DFT-PBEsol run on orthorhombic Eu2MgO3 (Immm), -0.8% equibiaxial strain in (010) finished: lattice constant a = 3.256 Å, lattice constant b = 4.876 Å, lattice constant c = 10.15 Å, density = 7.752 g/cm³, mean distance to the nearest neighbour = 2.266 Å, shortest distance from Eu to its first shell of neighbours = 2.365 Å
DFT-PBE run on rhombohedral ordered In0.5Ga0.5AlO3 (R3), ε_[11-20] = +1.5%, uniaxial finished: lattice constant a = 5.068 Å, lattice constant c = 13.45 Å, density = 5.512 g/cm³, mean distance to the nearest neighbour = 1.928 Å, shortest distance from Ga to its first shell of neighbours = 1.974 Å, longest distance from Ga to its first shell of neighbours = 2.114 Å
DFT-PBEsol run on orthorhombic ordered Sn0.5Ge0.25Si0.25 (Pmm2), +1.5% equibiaxial strain in (001) finished: lattice constant a = 4.293 Å, lattice constant b = 4.350 Å, lattice constant c = 6.002 Å, density = 5.010 g/cm³, mean distance to the nearest neighbour = 2.567 Å, shortest distance from Si to its first shell of neighbours = 2.502 Å
rVV10 run on tetragonal ordered Cd1.5Mg0.5SnO3 (P4mm) finished: lattice constant a = 4.138 Å, lattice constant c = 11.81 Å, density = 5.708 g/cm³, mean distance to the nearest neighbour = 2.221 Å
DFT (r2SCAN) run on monoclinic ordered Cd0.5Zn0.5O (Cm), -4.5% equibiaxial strain in (001) finished: lattice constant a = 11.93 Å, lattice constant b = 3.248 Å, lattice constant c = 8.565 Å, density = 6.463 g/cm³, mean distance to the nearest neighbour = 2.008 Å, shortest distance from O to its first shell of neighbours = 1.940 Å
PBE+U run on orthorhombic BFeO4V (Pnma) finished: lattice constant a = 9.470 Å, lattice constant b = 3.214 Å, lattice constant c = 9.536 Å
DFT-PBE run on tetragonal ErIn2Ni9 (P4/mbm) finished: lattice constant a = 8.209 Å, lattice constant c = 4.820 Å; vs lab value: a = 8.19, c = 4.801 Å (YNi9In2 type)
DFT (r2SCAN) run on tetragonal O8Sc2TaV (I-4), +1.5% equibiaxial strain in (001) finished: lattice constant a = 5.009 Å, lattice constant c = 10.42 Å, density = 5.713 g/cm³, mean distance to the nearest neighbour = 1.875 Å, shortest distance from O to its first shell of neighbours = 1.734 Å, longest distance from O to its first shell of neighbours = 2.202 Å
DFT (r2SCAN) run on cubic AuCa2N (Fm-3m) finished: lattice constant a = 6.716 Å, density = 6.385 g/cm³, mean distance to the nearest neighbour = 2.908 Å, shortest distance from Ca to its first shell of neighbours = 2.908 Å, longest distance from Ca to its first shell of neighbours = 2.908 Å
DFT-PBE run on tetragonal CdNa4Tl3 (P-4m2) finished: lattice constant a = 5.340 Å, lattice constant c = 7.670 Å, density = 6.206 g/cm³, mean distance to the nearest neighbour = 3.275 Å, shortest distance from Cd to its first shell of neighbours = 3.263 Å, longest distance from Cd to its first shell of neighbours = 3.280 Å
PBE+U run on trigonal Li4O12V5 (P-3) finished: lattice constant a = 5.105 Å, lattice constant c = 9.378 Å
DFT-PBE run on tetragonal CoMnO6Sr2 (P4/mmm), -0.5% equibiaxial strain in (110) finished: lattice constant a = 3.804 Å, lattice constant c = 7.750 Å, density = 5.703 g/cm³, mean distance to the nearest neighbour = 2.059 Å, shortest distance from O to its first shell of neighbours = 1.902 Å, longest distance from O to its first shell of neighbours = 1.963 Å